Crystal, Symmetry, Functional, Result
BiMgNa, Pnma, r2SCAN+rVV10, computed minimum direct band gap 0.64 eV
PtRb2Cl4F2, I4/mmm, HSE06, computed minimum direct band gap 3.22 eV
BiRb2Cl3F2, P21/m, r2SCAN+rVV10, enthalpy of formation -2.3 eV per atom
AuAgBa2, Amm2, r²SCAN, average volume per atom 35 Å³ per atom
G-phase Ni16Mg6Si7, -, r²SCAN, mass density 6.05 g/cm3; decomposition energy (negative if stable) -59 meV atom⁻¹; atomisation energy per atom 4.58 eV per atom; electronic DOS g(E_F) 0.58 per eV per atom
MoRbSbO6, Ima2, r²SCAN, mass density 4.81 g/cm3; decomposition energy (negative if stable) -22 meV atom⁻¹; atomisation energy per atom 4.85 eV per atom
Pt2BaRa, P-6m2, anisotropic Eliashberg theory in r2SCAN, anisotropic Eliashberg T_c (r2SCAN) 0.0 K
Y2SiCl2, P-3m1, r2SCAN+rVV10, mass density 3.53 g/cm3; decomposition energy (negative if stable) -18 meV atom⁻¹; atomisation energy per atom 5.09 eV per atom
NbHg3F6, P-31m, r2SCAN+rVV10, magnetic moment 0.0 μB/atom
TiO5C2, Imm2, r2SCAN+rVV10, frequency of the lowest-lying optical mode 176 cm^-1; highest zone-centre phonon wavenumber with the longitudinal-optical (LO) correction 1791 cm^-1; total hyperbolic bandwidth 719 cm^-1; lowest polar phonon frequency 213 cm^-1
BiMg2BaSb, Cmcm, r²SCAN, magnetic moment 0.0 μB/atom
LiGe2As3, Cc, HSE06, computed band-gap energy 0.7 eV